First-principles data

According to r²SCAN+rVV10, rhombohedral CuAsS [No. 166] has a main component V_zz of the EFG tensor at Cu of 1.79 ×10²¹ V/m², an EFG asymmetry (Cu) of 0.03, a modulus of the copper nuclear quadrupole coupling e²Qq/h of 9.55 MHz, a maximum copper nuclear quadrupole resonance (NQR) frequency of 4.77 MHz, a main component V_zz of the EFG tensor at As of -3.87 ×10²¹ V/m² and an EFG asymmetry (As) of 0.02. At the DFT-r2SCAN level, hexagonal Y2ScAl6 [No. 191] shows a main component V_zz of the EFG tensor at Y of -5.55 ×10²¹ V/m², an EFG asymmetry (Y) of 0.00, a main component V_zz of the EFG tensor at Sc of -2.25 ×10²¹ V/m², an EFG asymmetry (Sc) of 0.00, a modulus of the scandium nuclear quadrupole coupling e²Qq/h of 12.0 MHz and a maximum scandium nuclear quadrupole resonance (NQR) frequency of 2.56 MHz. At the DFT-r2SCAN level, orthorhombic La3HfN4 [No. 31] shows a main component V_zz of the EFG tensor at Hf of 17.3 ×10²¹ V/m², an EFG asymmetry (Hf) of 0.11, a modulus of the hafnium nuclear quadrupole coupling e²Qq/h of 1410 MHz and a maximum hafnium nuclear quadrupole resonance (NQR) frequency of 302 MHz. According to DFT-r2SCAN, tetragonal Zr2Pd2Cu2InAl [No. 115] has a main component V_zz of the EFG tensor at Al of 0.10 ×10²¹ V/m², an EFG asymmetry (Al) of 0.00, a modulus of the aluminum nuclear quadrupole coupling e²Qq/h of 0.365 MHz and a maximum aluminum nuclear quadrupole resonance (NQR) frequency of 0.109 MHz. At the r²SCAN+U level, trigonal KCoRhF6 [No. 149] shows a main component V_zz of the EFG tensor at K of -2.31 ×10²¹ V/m², an EFG asymmetry (K) of 0.00, a modulus of the potassium nuclear quadrupole coupling e²Qq/h of 3.36 MHz, a maximum potassium nuclear quadrupole resonance (NQR) frequency of 1.68 MHz, a main component V_zz of the EFG tensor at Co of 9.68 ×10²¹ V/m² and an EFG asymmetry (Co) of 0.00. According to DFT-r2SCAN, rhombohedral Zr4C2Bi [No. 166] has a main component V_zz of the EFG tensor at C of 0.12 ×10²¹ V/m², an EFG asymmetry (C) of 0.00, a main component V_zz of the EFG tensor at Bi of -58.3 ×10²¹ V/m², an EFG asymmetry (Bi) of 0.00, a modulus of the bismuth nuclear quadrupole coupling e²Qq/h of 595 MHz and a maximum bismuth nuclear quadrupole resonance (NQR) frequency of 99.2 MHz. At the DFT-r2SCAN level, trigonal SrCaZn2Sn2 [No. 164] shows a main component V_zz of the EFG tensor at Sr of -0.02 ×10²¹ V/m², a main component V_zz of the EFG tensor at Ca of 0.12 ×10²¹ V/m², an EFG asymmetry (Ca) of 0.00, a modulus of the calcium nuclear quadrupole coupling e²Qq/h of 0.121 MHz, a maximum calcium nuclear quadrupole resonance (NQR) frequency of 0.026 MHz and a main component V_zz of the EFG tensor at Zn of 9.78 ×10²¹ V/m². According to DFT-r2SCAN, trigonal Ti4Ge2CN [No. 164] has a main component V_zz of the EFG tensor at Ge of -20.4 ×10²¹ V/m², an EFG asymmetry (Ge) of 0.00, a modulus of the germanium nuclear quadrupole coupling e²Qq/h of 96.6 MHz, a maximum germanium nuclear quadrupole resonance (NQR) frequency of 16.1 MHz, a main component V_zz of the EFG tensor at C of 0.17 ×10²¹ V/m² and an EFG asymmetry (C) of 0.00.